First-principles data

lithium chromium oxide [C2/m] / r2SCAN meta-GGA / net magnetic moment μ: 0.0 μ_B/atom
MoAg [R-3m] / r2SCAN meta-GGA / mean atomic volume: 16 Å³/atom
ordered Ta0.5Nb0.5N [P-62m] / PET-MAD-S 1.6 (machine-learned potential) / ΔHf: -1.4 eV per atom
barium aluminum tantalate [P4/mmm] / MS2 / hole eff. mass (directional harmonic avg.): 1.424 m_0
Mg2ZnO3 [P-3m1], ε_[0001] = -1%, uniaxial / HSE06@PBE / calculated Eg^dir: 5.167 eV
Sr2ZrVO6 [P4/mmm] / WC (remark: doubtful: it includes the strain energy of another functional's geometry) / ΔHf: -3.3 eV per atom
FePtCo6 [Cmcm] / PET-OMat-S (machine-learned potential) / bulk modulus B0: 164 GPa
Bi2S3, sheet, +6% uniaxial strain along a shortest lattice vector / HSE06@PBE / conduction band minimum below the vacuum level: 5.5 eV
ordered W0.375Mo0.625N [P-3m1], (0001)-plane biaxial strain: -3%, cell clamped out of plane / DFT (PBE) / mean density of states in a window of roughly ±0.4 eV centred on EF: 0.363 states/eV per atom
ordered W0.75Mo0.25S1.75Te0.25, 2D form, in-plane strain: -1.2%, biaxial / GFN1-xTB (tight binding) / electron band mass: 1.44 m_0
Li2PbSi [P63/mmc], pressure: 2 GPa / DFT (PBE) / calculated VBM–CBM gap: 0.0 eV
Cd3Hg3S5Se [P3m1], -2% biaxial strain in the (0001) plane / Stillinger-Weber (force field) / mean atomic volume: 25 Å³/atom